DFT results

α-cristobalite SiO2(101) with 4.9 single Si-OH groups per nm², reaction O-AlEt2* + O3 → O-AlEt(OOOEt)* (oxidant's insertion; following O-H* + AlEt3 → O-AlEt2* + C2H6; the grafted Al is bonded to one O and one OH of the surface), 1.63 nm² surface cell by HSE06-D3(BJ)//r2SCAN+rVV10 (remark: not checked against measurements; a barrierless path may exist; a lower path may exist; a spin crossing wasn't calculated; an electron probably moves on adsorption; its electronic state is in doubt; one determinant describes ozone poorly; the surface has already gained unpaired spins) → transition-state energy relative to the adsorbed state 0.16 eV
Si(100)-(2×1):H (one H per dimer atom), reaction Si-H* + ZrI4 → Si-ZrI3* + HI (ligand exchange on a hydrogen-ended surface), 1.18 nm² supercell by r2SCAN+rVV10 (remark: not checked against measurements) → transition-state energy above the adsorbed reactants 1.68 eV, transition-state energy relative to the separated reactants 1.21 eV, ΔE‡_rev (adsorbed products → TS) 0.04 eV, overall energy barrier including desorption (largest rise from any state to a subsequent one) 1.71 eV
Ge(111) with a monolayer of H (one on each outermost Ge atom), etch step (*Ge)GeH2F + HF(g) → *GeH + GeH2F2(g) (HF breaking the last Ge-Ge back bond), 1.25 nm² surface cell by r2SCAN+rVV10 (remark: this method missed its lab check on barriers) → intrinsic activation barrier (referenced to the adsorbed reactants) 1.73 eV, transition-state energy relative to the separated reactants 1.29 eV, ΔE‡_rev (adsorbed products → TS) 1.47 eV